the RPA on a reaction (on r2SCAN's orbitals) gives α-sodium alanate (reaction: emptying_H2) a RPA mean reaction energy for full H2 release of 0.75 eV per molecule.